First-principles data

## InGaZnO₄ [P2/m, #10], zinc–zinc defect pair (Zn_{Ga}–Zn_{Ga}), Ga and Zn ordered in rows, charge 0, spin 1, about C2h symmetry, nucleus: Zn with 4 O at 1.93 to 2.01 Å, part of the defect, 2.01 Å from the atom with the most spin, mean of 2 alike
r2SCAN on HSE06 geometries results
remark: the isotropic part lacks core polarization
isotropic hyperfine coupling constant of ⁶⁷Zn: -20.9 MHz
b(⁶⁷Zn) (hyperfine convention A∥ = a + 2b): 3.44 MHz

## a-GaZnO (Ga:Zn = 1:2), O atom (bonded to 1 Ga and 3 Zn; 2.87 Å from the defect) at interstitial H (charge -1; as H on metal; nearest metals Zn at 1.6 Å, Zn at 1.8 Å, Ga at 2.8 Å, Ga at 2.9 Å and Ga at 3.1 Å)
HSE06 on r2SCAN geometries results
remark: such values missed their lab check; a learned potential made the glass; usually not the lowest form at this charge
¹⁷O quadrupolar coupling constant C_Q: -3.06 MHz